Simulation summary

Formula, Space group, Theory, Result, observed
orthorhombic V3Co2NiSi3, Amm2, r²SCAN, calculated density 6.30 g/cc; decomposition energy (negative if stable) 32 meV per atom; cohesive energy 5.22 eV per atom; DOS at the Fermi level 0.42 per eV per atom, -
V2Si, I4/mmm, r²SCAN, calculated density 5.59 g/cc; cohesive energy 5.13 eV per atom; DOS at the Fermi level 0.505 per eV per atom, V2Si (phase not stated): density 5.48 g/cm³ (288 to 298 K)
rhombohedral Ga6AlAs7, R3, r²SCAN, calculated density 5.05 g/cc; decomposition energy (negative if stable) 1 meV per atom; cohesive energy 3.39 eV per atom, -
monoclinic NiPtSi2, P2_1/m, r²SCAN, calculated density 9.51 g/cc; decomposition energy (negative if stable) -7 meV per atom; cohesive energy 5.51 eV per atom; DOS at the Fermi level 0.34 per eV per atom, -